revPBE run on Co3Al2Si3O12 [Ia-3d] finished: formation energy from the elements = -1.98 eV per atom